Simulation summary

PET-OMat-S+D3(BJ) (machine-learned potential) predicts that tetragonal Ge1 Mg1 S4 Zn1 (I-4) (+2.4% uniaxial strain along [110], other dimensions held) has an energy relative to the unstrained cell of 3.137 meV/atom and a uniaxial stress, positive in tension of 1.944 GPa.